Zn2GeSiN4 (P21) by DD-r2SCANH with spin-orbit coupling => difference between the lowest direct and fundamental band gaps (E_dir − Eg) in DD-r2SCANH 0.00 eV
Zr3AuS (zirconium gold sulfide) (Cmcm), (011) face by DFT (r2SCAN) => E_vac − EF 3.4 eV